DFT results

compound & symmetry & system & theory & cell volume per atom [A^3/atom] \\
\hline
B6P & R-3m & pressurized to 15 GPa & PBEsol & 8.1 \\
InB4Sb5 & Imm2 & - & OFR2 & 20.7 \\